First-principles data

[DFT-r2SCAN] Mg₅PdIn₂Ga₂ (space group No. 127): main component Vzz of the EFG tensor at Pd = -7.28 ×10²¹ V/m², ηQ(Pd) = 0.00, Pd quadrupolar coupling constant CQ (absolute value) = 116 MHz, highest ν_NQR(Pd) = 34.9 MHz, main component Vzz of the EFG tensor at In = -6.59 ×10²¹ V/m², ηQ(In) = 0.37
[DFT-r2SCAN] Ca₅Bi₆O₈Cl₁₂ (space group No. 71): energy above hull (E_hull) = 0.0 meV atom⁻¹, atomisation energy per atom = 4.09 eV atom⁻¹, theoretical density = 4.97 g/cm^3, DFT+SOC formation energy = -1.992 eV atom⁻¹